Simulation summary

| formula | symmetry | theory | result |
|---|---|---|---|
| Li3PS4 | Pmn2_1 | r2SCAN meta-GGA | electronic permittivity 3.86; ionic permittivity 2.47; refractive index 1.97; birefringence 0.024; reflectance below the gap 0.106; electronic polarisability 18.3 Å³ per formula unit |
| Ba2GeS5 | Cm | r2SCAN and r2SCAN+rVV10 | electronic permittivity 4.97; ionic permittivity 7.47; refractive index 2.23; birefringence 0.060; reflectance below the gap 0.145; electronic polarisability 29.5 Å³ per formula unit |
| Mg14ZnFeO16 | Pmmm | HSE06 hybrid DFT | electronic permittivity 3.17; refractive index 1.78; birefringence 0.014; reflectance below the gap 0.079; electronic polarisability 30.1 Å³ per formula unit |
| Ca6Si2O | Fm-3m | HSE06 hybrid DFT | electronic permittivity 13.6; refractive index 3.69; birefringence 0.000; reflectance below the gap 0.329; electronic polarisability 41.8 Å³ per formula unit |